At the r²SCAN level, Mn2Co4SiGe (P4/mmm) (biaxial ε_∥ = -1%, (001) plane) shows a lattice strain Δd/d_0 of the (001) planes of 1.127 %.

According to GGA-PBEsol, TaMoCo4Al2 (P4/mmm) (biaxial ε_∥ = +1.5%, (001) plane) has a lattice strain Δd/d_0 of the (001) planes of -1.752 %.

According to HSE, HfSiO4 (I41/amd) (-1% biaxial strain in the (001) plane) has a lattice strain Δd/d_0 of the (001) planes of 0.642 %.

At the GGA-PBEsol level, FeCo2Sn (P4/mmm) (biaxial ε_∥ = +0.8%, (001) plane) shows a lattice strain Δd/d_0 of the (001) planes of -1.156 %.

According to r²SCAN, Hf4PtPd (P4/mmm) (+1.5% biaxial strain in the (001) plane) has a lattice strain Δd/d_0 of the (001) planes of -1.954 %.

At the GGA-PBEsol level, L10 CoPt (biaxial ε_∥ = -1.5%, (001) plane) shows a lattice strain Δd/d_0 of the (001) planes of 1.522 %.

At the r²SCAN level, IrGa4Al (I4/mcm) (biaxial ε_∥ = -2.4%, (001) plane) shows a lattice strain Δd/d_0 of the (001) planes of 1.844 %.

According to GGA-PBEsol, HfZrIr2Co2In2 (P-4m2) (biaxial ε_∥ = -1.6%, (001) plane) has a lattice strain Δd/d_0 of the (001) planes of 2.240 %.

According to GGA-PBEsol, MnFePd2Ni4 (P4/mmm) (biaxial ε_∥ = +1%, (001) plane) has a lattice strain Δd/d_0 of the (001) planes of -1.152 %.

At the r²SCAN level, HfWO4 (P4/nmm) (biaxial ε_∥ = -1%, (001) plane) shows a lattice strain Δd/d_0 of the (001) planes of 0.616 %.

According to r²SCAN, V7Rh (I4/mmm) (biaxial ε_∥ = -2%, (001) plane) has a lattice strain Δd/d_0 of the (001) planes of 1.843 %.

At the GGA-PBEsol level, Mn3CoNi4 (P4/mmm) (biaxial ε_∥ = -3%, (001) plane) shows a lattice strain Δd/d_0 of the (001) planes of 2.998 %.

At the rev-vdW-DF2 level, SnPbSeTe (P4/nmm) (biaxial ε_∥ = +0.75%, (001) plane) shows a lattice strain Δd/d_0 of the (001) planes of -0.070 %.

At the HSE level, Zn2TiO4 (P4322) (+0.75% biaxial strain in the (001) plane) shows a lattice strain Δd/d_0 of the (001) planes of -0.969 %.

According to r²SCAN, Cd2GeSiN4 (I-42m) (-1.5% biaxial strain in the (001) plane) has a lattice strain Δd/d_0 of the (001) planes of 1.269 %.

According to r²SCAN, Sc4In3N7 (I4/mmm) (biaxial ε_∥ = +1%, (001) plane) has a lattice strain Δd/d_0 of the (001) planes of -0.779 %.

According to rVV10, C17H15NO4 (P1) (-1% biaxial strain in the (001) plane) has a lattice strain Δd/d_0 of the (001) planes of 1.556 %.

According to r²SCAN, ScPt6Ag (P4/mmm) (+0.8% biaxial strain in the (001) plane) has a lattice strain Δd/d_0 of the (001) planes of -0.926 %.

According to GGA-PBEsol, FeIr2Zn (P4/mmm) (biaxial ε_∥ = +1%, (001) plane) has a lattice strain Δd/d_0 of the (001) planes of -1.309 %.

At the r²SCAN level, rutile-type ruthenium(IV) oxide (biaxial ε_∥ = -3%, (001) plane) shows a lattice strain Δd/d_0 of the (001) planes of 2.155 %.

According to r2SCAN+D3(BJ), Ni5AlSe2 (I4/mmm) (biaxial ε_∥ = +2.25%, (001) plane) has a lattice strain Δd/d_0 of the (001) planes of -2.470 %.

At the r²SCAN level, Hf5Te4 (I4/m) (biaxial ε_∥ = +1%, (001) plane) shows a lattice strain Δd/d_0 of the (001) planes of -1.297 %.

According to r²SCAN, In2AlSe4 (I-4) (biaxial ε_∥ = +1.5%, (001) plane) has a lattice strain Δd/d_0 of the (001) planes of -2.597 %.

At the GGA-PBEsol level, MnAgIn2Te4 (I-42m) (biaxial ε_∥ = +1.5%, (001) plane) shows a lattice strain Δd/d_0 of the (001) planes of -2.329 %.

At the HSE level, SbGaO2Se (P4mm) (biaxial ε_∥ = -1.5%, (001) plane) shows a lattice strain Δd/d_0 of the (001) planes of 1.218 %.

At the r²SCAN level, Sc5Pt4Li (P4/mmm) (biaxial ε_∥ = -1.6%, (001) plane) shows a lattice strain Δd/d_0 of the (001) planes of 2.171 %.

According to r²SCAN, LaAuCuGa2 (P4/nmm) (biaxial ε_∥ = +0.5%, (001) plane) has a lattice strain Δd/d_0 of the (001) planes of -0.525 %.

According to r²SCAN, SrMgAg5 (I-4m2) (biaxial ε_∥ = +1%, (001) plane) has a lattice strain Δd/d_0 of the (001) planes of -0.685 %.

At the r²SCAN level, RuRh2In3 (I4/mmm) (biaxial ε_∥ = +1.5%, (001) plane) shows a lattice strain Δd/d_0 of the (001) planes of -1.441 %.

According to GGA-PBEsol, CoGaGe (P4/nmm) (biaxial ε_∥ = +2.4%, (001) plane) has a lattice strain Δd/d_0 of the (001) planes of -1.238 %.

According to HSE, Tl2SeCl4Br2 (I4/mmm) (biaxial ε_∥ = -3%, (001) plane) has a lattice strain Δd/d_0 of the (001) planes of 2.689 %.

According to GGA-PBEsol, chalcopyrite magnesium silicon nitride (I-42d) (biaxial ε_∥ = +1.2%, (001) plane) has a lattice strain Δd/d_0 of the (001) planes of -1.962 %.